Computed values

| Compound | Space group | System | Method | Remark | Result | observed |
|---|---|---|---|---|---|---|
| type-VIII clathrate Si | - | - | GLLB-SC | - | harmonic mean of the directional hole effective masses 0.434 m_0 | Si (Fd-3m): hole mass 0.537 m_e |
| S1 Se1 Zr1 | - | 2D form, ε_biax = +3% in plane | optB88-vdW | - | harmonic mean of the directional hole effective masses 0.229 m_0; E_strain 18.07 meV atom⁻¹; avg. in-plane σ2D (tension > 0) 2.294 N/m | - |
| Ge2 Se1 Te1 | Pmn21, no. 31 | shear strain of +1.12% between the [001] and [010] directions | rev-vdW-DF2 | doubtful: the gap is so narrow that the bands may be inverted | harmonic mean of the directional hole effective masses 0.180 m_0 | - |
| SiGe | Cm | +1.2% uniaxial strain along [010] | DFT (LDA) | - | harmonic mean of the directional hole effective masses 0.141 m_0 | - |
| C2 Si1 Ti1 | P3m1, no. 156 | - | DFT-r2SCAN | - | harmonic mean of the directional hole effective masses 0.667 m_0; Voigt–Reuss–Hill shear modulus 89.96 GPa; VRH-averaged elastic modulus E 233.6 GPa; c11 357.5 GPa; c12 109.2 GPa | - |
| Lu2 O9 Sc3 Y1 | P3m1, no. 156 | (0001) biaxial strain, ε∥ = +3%, ε⊥ = 0 | MS2 | - | harmonic mean of the directional hole effective masses 0.998 m_0; E_strain 26.72 meV atom⁻¹; direction-averaged in-plane stress σip (positive for tension) 11.52 GPa | - |
| S8 Sn3 Zr1 | - | 2D form | DFT (LDA) | - | harmonic mean of the directional hole effective masses 0.354 m_0 | - |
| Ba2 F3 H3 Na2 | P-4m2, no. 115 | P = 6 GPa | PBEsol+D3(BJ) | - | harmonic mean of the directional hole effective masses 1.496 m_0 | - |
| C1 Li2 Se3 | C2/m, no. 12 | - | DFT-PBE | doubtful: the gap is so narrow that the bands may be inverted | harmonic mean of the directional hole effective masses 0.741 m_0 | - |
| Sn3GeSi2N8 | Pm | +1.5% biaxial strain in the (100) plane | DFT-r2SCAN | doubtful | harmonic mean of the directional hole effective masses 1.770 m_0 | - |
| Mg1 N4 Si2 Zn1 | P21, no. 4 | -4.5% strain along [001], no Poisson relaxation | DFT-PBE | doubtful | harmonic mean of the directional hole effective masses 1.418 m_0 | - |
| Mo1 S3 Se1 W1 | R3m, no. 160 | - | GFN1-xTB (tight binding) | - | harmonic mean of the directional hole effective masses 1.233 m_0 | - |